Simulation summary

| Compound | Symmetry | System | Method | Remark | Result | expt. |
|---|---|---|---|---|---|---|
| Na2CaOF2 | P4/mmm | uniaxially strained by -0.5% along [001] | GGA-PBE | - | lattice constant a 4.716 Å; lattice constant c 4.572 Å; density 2.288 g/cm³; mean distance to the nearest neighbour 2.286 Å; shortest distance from Ca to its first shell of neighbours 2.286 Å; longest distance from Ca to its first shell of neighbours 2.358 Å | - |
| MoN (molybdenum mononitride) | P6_3/mmc | +1.6% (0001) biaxial strain, out-of-plane dimension fixed | GGA-PBEsol | - | density of states within about 0.2 eV of the Fermi level 0.399 states/eV per atom; energy relative to the unstrained cell 13.04 meV/atom; mean in-plane stress, positive in tension 12.79 GPa | - |
| PbZnSSe | P3m1 | - | GGA-PBE | - | volume 29.1 Å³ per atom | - |
| GaAlS3 | R-3c | - | MACE-MPA-0 (machine-learned potential) | - | lowest optical phonon at the zone centre (negative if imaginary) -96.99 cm⁻¹ | - |
| ZnGeSe3 | - | two-dimensional structure | GGA-PBEsol | - | mean distance to the nearest neighbour 2.513 Å; height between the outermost atoms 6.182 Å; lattice constant a 3.656 Å; mean distance from the Zn site to its 6 nearest neighbours 2.657 Å | - |
| Si7C | Amm2 | (001)-plane biaxial strain: -1.2% | r²SCAN | - | longest distance from Si to its first shell of neighbours 2.379 Å; strain normal to the (001) plane 0.872 % | - |
| Pd (palladium) | Im-3m | - | GGA-PBE | - | density 11.45 g/cm³; mean distance to the nearest neighbour 2.717 Å; lattice constant a 3.137 Å; shortest distance from Pd to another atom 2.717 Å | Pd (cubic, Fm-3m): density 12 g/cm³ (293 K) |
| ScTaO4 (scandium orthotantalate) | Pmn2_1 | - | SevenNet-l3i5 (machine-learned potential) | - | energy of formation -3.12 eV per atom | - |
| TiZrNTe2 | - | two-dimensional structure, in-plane ε_xx = ε_yy = +0.75% | MACE-MPA-0 (machine-learned potential) | - | energy relative to the unstrained cell 1.066 meV/atom; mean in-plane stress, positive in tension 1.098 N/m | - |
| MgCdTe2 | P-4m2 | - | GGA-PBE | - | calculated band gap 1.38 eV | - |
| PbCdO2 | Pmma | - | vdW-DF-cx | doubtful: it relaxed to a cell whose proportions differ from the given one's by over 8% | volume 15.5 Å³ per atom | - |
| Al2SiO5 | C2/c | - | GGA-PBEsol | - | energy relative to the Pnnm structure 48.98 meV/atom | - |
| Fe3Al | Fm-3m | - | GGA-PBE | - | bulk modulus 171 GPa | bulk modulus 136 GPa (298 K, isothermal) |
| CaAgAs | P63/mmc | - | GGA-PBEsol | - | lattice constant a 4.425 Å; lattice constant c 7.692 Å; density 5.674 g/cm³; mean distance to the nearest neighbour 2.769 Å | - |
| full-Heusler TaFe2Al | - | - | WC | - | volume 12.6 Å³ per atom | - |
| In6Se5S | - | sheet, +2% uniaxial strain along a shortest lattice vector, other dimensions held | r²SCAN+D3(BJ) | - | energy relative to the unstrained cell 2.497 meV/atom; uniaxial stress, positive in tension 1.136 N/m | - |